Simulation summary

According to r²SCAN+rVV10, Ge2 S3 Sn1 [P2$_1$/m, monoclinic] has a ΔH$_f$ of -0.35 eV atom⁻¹.
According to r2SCAN, TaFeOsAl [F-43m] has a ΔH$_f$ of -0.46 eV atom⁻¹.
According to r2SCAN, Ti2WO [P4/nmm] has a ΔH$_f$ of -1.40 eV atom⁻¹.
According to r²SCAN+rVV10, Bi1 Na1 Ni7 [P4/nmm, tetragonal] has a ΔH$_f$ of 0.00 eV atom⁻¹.
According to LDA, Mg2Rh2Hg [Cmcm] has a ΔH$_f$ of -0.29 eV atom⁻¹.
According to r²SCAN+D4, F2 O2 Te1 [P2$_1$/c, monoclinic] has a ΔH$_f$ of -1.56 eV atom⁻¹.
At the r²SCAN+rVV10 level, Cs1 Ir1 Pt5 S10 Te2 [P2/m, monoclinic] shows a ΔH$_f$ of -0.52 eV atom⁻¹.
According to PBEsol, N3 O5 Ta3 Zn2 [Cmc2$_1$, orthorhombic] has a ΔH$_f$ of -1.75 eV atom⁻¹.
According to r2SCAN, As4 Li2 Zn5 [P$\bar{4}$2m, tetragonal] has a ΔH$_f$ of -0.41 eV atom⁻¹.
According to r2SCAN, In1 Nb1 Ni2 [Fm$\bar{3}$m, cubic] has a ΔH$_f$ of -0.20 eV atom⁻¹.
At the r2SCAN level, Ruddlesden-Popper Sr$_3$Fe$_2$O$_6$ [I4/mmm, tetragonal] shows a ΔH$_f$ of -2.52 eV atom⁻¹. In the lab, it shows a formation enthalpy of -684.6 kcal/mol (298 K).
At the r2SCAN level, Cu2 Ge1 I4 [P$\bar{3}$m1, trigonal] shows a ΔH$_f$ of -0.24 eV atom⁻¹.